fluorine–hafnium neutral-atom pair in isolation, lowest electronic state found, the interaction energy over the bare nuclei's repulsion; scalar-relativistic r2SCAN (remark: not checked against measurements; lacks spin-orbit coupling, which matters here); screening function at an interatomic distance of 1.4 Å 1.63e-05; screening function at an interatomic distance of 1.5 Å -0.000558; screening function at an interatomic distance of 1.6 Å -0.000942
cubic Ir (iridium) (space group Fm-3m, cubic), cleavage fracture on (311) planes, cut between atomic planes 1.16 Å apart; PBEsol on rescaled r2SCAN geometries (remark: not checked against measurements); work of cleavage into two relaxed (1×1) surfaces 6.66 J m-2; unrelaxed work of separation (both surfaces combined) 7.10 J m-2; critical stress σc for rigid cleavage, estimated at the r²SCAN peak-stress opening 43.7 GPa
reaction MoH(Cp)* → Mo(Cp)* + H* on Mo(321); RPBE//rev-vdW-DF2; Ea from the adsorbed reactant 0.16 eV
acetone adsorbed on bare Si(100), with buckled dimers (p(2×2)), coverage 0.85 per nm², intact; RPBE-D3//r2SCAN+rVV10 (remark: the same calculation in r2SCAN+rVV10 missed its lab check); electronic adsorption energy ΔE_ads, exothermic negative -1.65 eV
nitrogen substituting for oxygen in amorphous InGaZnO4, at an O site originally bonded to Ga at 1.92 Å, Zn at 1.94 Å, Zn at 1.99 Å, Zn at 2.06 Å; HSE06 (relaxed in HSE06) (remark: a learned potential made the glass; not checked against measurements, and a related check on crystals missed; one site in one model); energy of reaction of ½N2 with the oxygen vacancy of charge 0 to give a filled site of charge -1 (Fermi level at the bottom of the conduction band, negative if energetically favourable) -0.44 eV; energy of reaction of ½N2 with the oxygen vacancy of charge +2 to give a filled site of charge -1 (Fermi level at the bottom of the conduction band, negative if energetically favourable) -1.00 eV
(benzene)(1,3-cyclohexadiene)ruthenium adsorbed on hydroxylated anatase TiO2(001), with 4.7 terminal OH per nm², coverage 0.78 per nm², intact; ωB97M-V//r2SCAN+rVV10 (remark: not checked against measurements; the real surface's reconstruction is left out); electronic adsorption energy ΔE_ads, exothermic negative -0.92 eV
m-hafnia, defect pair of a vacancy on the oxygen sublattice and aluminum substituting for hafnium (V_O–Al_Hf), charge +2, spin 1/2, on the O site with 3 Hf at a mean 2.08 Å, about C1 symmetry, nucleus: Hf with 7 O at 2.03 to 2.26 Å, 4.32 Å from the atom with the most spin; PBEsol on HSE06 geometries; net unpaired spin inside the atomic Voronoi polyhedron 0.004 electrons
α-cristobalite SiO2(101) surface with 4.9 single silanol groups per nm², O atom (in C8H21HfN2O2; bonded to C and Hf) of the adsorbed product of the step O-Hf(NEtMe)3* + glycol → O-Hf(NEtMe)2(OCH2CH2OH)* + HNEtMe (earlier: Hf(NEtMe)4 binds at O-H and loses NEtMe as HNEtMe), coverage 0.61 per nm²; HSE06 ΔSCF on r2SCAN+rVV10 geometries (remark: not checked against measurements; the product may have lower forms); core-level O 1s binding-energy shift (relative to O bonded to H and C in gaseous glycol, the mean over its unlike such atoms) -1.98 eV
gas-phase dissociative electron attachment e⁻ + InF3(SMe2) → InF3⁻ + Me2S; r2SCAN-D4//ωB97X-D3(BJ) (remark: not checked against measurements); thermodynamic energy threshold E_thr at 0 K -1.20 eV
RuO4 adsorbed on a free monolayer of WSe2, coverage 0.66 per nm², intact; rev-vdW-DF2//r2SCAN+rVV10 (remark: not checked against measurements; the gap nearly closes, so it's sensitive to the cell and method); electronic adsorption energy ΔE_ads, exothermic negative -0.40 eV
Si3N4 (amorphous, 4.3 F and 4.3 NH per nm² of surface), reaction RuO4 → RuO3* + O* (with further changes of bonds, opening one of the surface's Si-N bonds), 1.16 nm² cell; rev-vdW-DF2//r2SCAN+rVV10 (remark: not checked against measurements; its edge-sharing tetrahedra may be unusually reactive; one patch of a glass that a learned potential made; the slab has a lower form); reaction energy from the separated reactants to the adsorbed products -1.04 eV
α-aluminum oxide (space group R-3c, rhombohedral), phosphorus substituting for aluminum (P_Al); r2SCAN; nearest-neighbour distance dNN of P (neighbour: O), charge -2 1.93 Å; Δr(P) from the lattice site, q = -2 0.86 Å; nearest-neighbour distance dNN of P (neighbour: O), charge -4 1.72 Å; Δr(P) from the lattice site, q = -4 1.26 Å
reaction Ru(C2H5)Cp(CO)2* + O* → Ru(C2H4)Cp(CO)2* + OH* on Ru(0001) precovered with 5.0 O per nm², 1.59 nm² cell; rev-vdW-DF2 (remark: this method missed its lab check on clean surfaces' barriers; the clean surface's cell may differ in width); change in transition-state energy from the clean surface, with both energies relative to the gas 1.09 eV
gas-phase reaction SiH3(OSiMe3) → SiH2 + SiMe3(OH); ωB97M(2)//PBE0-D3(BJ) (remark: not checked against measurements); one-step activation enthalpy at 298 K 336.5 kJ mol⁻¹
bond cleavage in isolated SiH(NH2)⁻ giving SiH⁻ + NH2; ωB97M-V//ωB97X-D3(BJ) (remark: not checked against measurements; more diffuse functions might bind the anion more; the ion is at best metastable); energy change on dissociation at 0 K 3.29 eV
cubic C (carbon) (space group Fd-3m, cubic), substitutional yttrium (Y_C), charge -1, no free-carrier scattering; PBEsol (partly with r2SCAN force constants) + T-matrix and Boltzmann transport (remark: the same calculation in r2SCAN missed its lab check on dopants that give free carriers; from a small supercell, whose images affect the defect strongly); lattice thermal conductivity (LTC) with 1 × 10^17 defects/cm^3 at T = 300 K 2290 W/m·K; lattice thermal conductivity at 300 K for a defect concentration of 1 × 10¹⁸ cm⁻³ 2100 W/m·K; phonon contribution to the thermal conductivity at 300 K with 1 × 10¹⁹ defects per cm³ 1350 W/m·K; phononic thermal conductivity at 300 K with 1 × 10²⁰ defects per cubic centimeter 385 W/m·K
amorphous 1:2:1 indium-gallium-zinc oxide, In atom (bonded to 5 O; 3.91 Å from the defect) at an O vacancy holding one H (charge -1; as H on metal; the missing O was bonded to 1 In and 2 Ga; nearest metals In at 1.6 Å, Ga at 1.7 Å, Ga at 2.0 Å, Zn at 3.4 Å and In at 3.8 Å); LAK on r2SCAN geometries (remark: such values missed their lab check, which had only other elements; a learned potential made the glass; metals trap two of the electrons, and in HSE06 such forms are almost never as stable as charge +1); ¹¹⁵In NMR quadrupolar coupling parameter C_Q -279 MHz
amorphous 4:2:3 indium-gallium-zinc oxide, O atom (bonded to 1 In and 2 Ga at 1.83 to 2.26 Å), defect-free, quenched sample 3; r2SCAN with semicore states (remark: such values missed their lab check; a learned potential made the glass); C_Q(¹⁷O) 5.61 MHz
diamond-cubic Ge (space group Fd-3m), interstitial H next to interstitial H, at the measured lattice, charge 0, atom: Ge with 4 Ge at 2.44 to 2.45 Å, 4.8 Å from the defect; r2SCAN ΔSCF (remark: such values missed their lab check; one k-point can split like atoms by about 0.3 eV); Ge 2p core-level binding energy shift from the defect-free crystal -0.03 eV; Ge 2p BE shift due to initial-state effects, relative to the perfect lattice -0.02 eV; ΔEB(Ge 2p) due to final-state effects (vs. the pristine host) -0.01 eV
the gas-phase dissociation Mo(O)H2⁺ → Mo(O)H⁺ + H; ωB97M-V//ωB97X-D3(BJ) (remark: not checked against measurements); energy change on dissociation at 0 K 2.51 eV
InGaZnO4:Nb (R3m) at a doping concentration of 7.7×10²⁰ cm⁻³ (6.25% of Ga replaced), crystal with Ga and Zn in separate layers, periodic array of neutral dopants, at the undoped r2SCAN lattice, site symmetry m, no spin-orbit coupling; TASK on r2SCAN geometries (remark: not checked against measurements; another form is close in energy, and other methods may prefer it); mean energy of the third-lowest majority-spin Nb d level in the conduction band (above the valence band edge) 4.69 eV; bottom of the third-lowest majority-spin Nb d level in the conduction band (above the valence band edge) 4.57 eV; top of the third-lowest majority-spin Nb d level in the conduction band (above the valence band edge) 4.77 eV; filling of the third-lowest majority-spin Nb d level in the conduction band 0.0 %; share on Nb of the third-lowest majority-spin Nb d level in the conduction band 58 %
the gas-phase dissociative ionization e⁻ + Hf(vinyl)Cl3 → HfCl3⁺ + C2H3 + 2 e⁻; PBE0-D3(BJ)//ωB97X-D3(BJ) (remark: not checked against measurements); thermodynamic energy threshold E_thr at 0 K 11.40 eV
4H-silicon carbide (space group P63mc, hexagonal), cadmium substituting for silicon (Cd_Si), in its lowest form at each charge; r2SCAN (remark: not checked against measurements); lowest of the three principal elastic dipole components, charge -2, Fermi level pinned to the VBM (positive = lattice dilation) 13.6 eV; intermediate principal double-force moment of the defect (elastic dipole, positive = expansive), charge -2, Fermi level at the top of the valence band 13.6 eV; largest principal value of the elastic dipole tensor in charge state -2 with the Fermi level at the VBM (positive for lattice expansion) 22.4 eV
P42/nmc ZrO2 containing 12.5 cation% Al, 6.25 cation% Si and compensating vacancies on 3.12% of O sites, stress-free, one quasi-random Zr26Al4Si2O62 cell; HSE06 (remark: the same calculation in r2SCAN+rVV10 missed its lab check); ⟨ε^S⟩, static relative permittivity 37.5; minimum principal value of the static relative permittivity tensor at fixed strain 20.3; intermediate principal static dielectric constant at constant strain 34.2; largest principal static dielectric constant at fixed strain 58.0
bixbyite In2O3 (space group Ia-3), interstitial O, in its lowest form at each charge; HSE06 (remark: not checked against measurements); lowest of the three principal elastic dipole components, charge +2, Fermi level pinned to the VBM (positive = lattice dilation) 7.1 eV; intermediate principal double-force moment of the defect (elastic dipole, positive = expansive), charge +2, Fermi level at the top of the valence band 12.3 eV; largest principal value of the elastic dipole tensor in charge state +2 with the Fermi level at the VBM (positive for lattice expansion) 17.4 eV
the gas-phase dissociative ionization e⁻ + CH2(SiMe3)2 → (CH3)2SiCH2Si(CH3)3 + CH3⁺ + 2 e⁻, parent molecule: bis(trimethylsilyl)methane; PBE0-D3(BJ)//ωB97X-D3(BJ) (remark: not checked against measurements); thermodynamic energy threshold E_thr at 0 K 13.75 eV
an isolated pair of neutral Al and In atoms, lowest electronic state found, the interaction energy over the bare nuclei's repulsion; scalar-relativistic r2SCAN (remark: not checked against measurements); screening function at an interatomic distance of 1.1 Å 0.00818; screening function at an interatomic distance of 1.2 Å 0.00585; screening function at an interatomic distance of 1.3 Å 0.00424; screening function at an interatomic distance of 1.4 Å 0.00309; screening function at an interatomic distance of 1.5 Å 0.00224; screening function at an interatomic distance of 1.6 Å 0.00159
HfO2, tetragonal, S.G. P42/nmc, 18.8% of cation sites occupied by Si, stress-free, one quasi-random Hf26Si6O64 cell; r2SCAN+rVV10 (remark: not checked against measurements; the tetragonal cell is distorted, and is tetragonal only on average); average high-frequency dielectric constant ε∞ 4.45
Al-doped m-HfO2 (P21/c), 6.25 cat% Al, with 1.56% compensating O vacancies, clamped to the polar phase's (001) plane at +3% biaxial strain, in its own lowest orientation, one quasi-random Hf30Al2O63 cell; r2SCAN+rVV10; unit-cell volume per cation site 34.58 Å^3; mean in-plane stress (tensile positive) 4.3 GPa
titanium-doped HfO2, monoclinic P21/c polymorph, 25% cation-site doping, stress-free, one quasi-random Hf24Ti8O64 cell; r2SCAN (remark: not checked against measurements); shortest lattice parameter of the pseudocubic cell 5.041 Å; intermediate pseudocubic lattice parameter 5.109 Å; longest pseudocubic axis 5.257 Å
the gas-phase dissociative ionization e⁻ + iPr-fmd → CH3CHNCHNCH(CH3)2 + CH3⁺ + 2 e⁻, parent molecule: the neutral radical of the N,N'-diisopropylformamidinato ligand; PBE0-D3(BJ)//ωB97X-D3(BJ) (remark: not checked against measurements); thermodynamic energy threshold E_thr at 0 K 11.22 eV
regular Si-N bond near the interface of Si2N2O on Si(001), 2.2 Å into the amorphous Si2N2O from interface 1, total charge 0, reaction: Si-N + HF → Si-F + H-N; HSE06 (remark: one path at one site in one model; the bonds that change differ from those named; may include a change elsewhere in the stack; not checked against measurements); ΔE_rxn -1.86 eV